DFT results

HSE06 + spin-orbit coupling predicts that the interface of GaAs0.3125P0.6875 with In0.375Al0.4375Ga0.1875As, coherently strained to (001)-oriented GaAs has a conduction band discontinuity ΔEc (positive if higher in the second layer) of -0.0931 eV, a valence band discontinuity ΔEv (positive if higher in the first layer) of -0.0809 eV, a computed band gap of the first layer of 1.66 eV and a computed band gap of the second layer of 1.48 eV.

r2SCAN+rVV10 with HSE06 band edges predicts that the lead (110)–indium monoselenide monolayer interface (remark: this method failed a lab check: a barrier's change between two contacts, against spectra) has a Schottky barrier height for electrons of 0.122 eV and a Schottky barrier height for holes of 2.29 eV.